Simulation summary

Compound, Space group, Case, Method, Computed band gap [eV]
RuN₂, "Pnnm, no. 58", uniaxial strain ∥ [001]: +1.5%, HSE12s, 0.00
Sn4PbGeSi2, I-4, -, HSE06 hybrid DFT, 0.00
WNi₆Sn, "P4/mmm, no. 123", -, HSE06 hybrid DFT, 0.00
HfTiCu₄Al₂, "P6̄m2, no. 187", -, r2SCAN meta-GGA, 0.00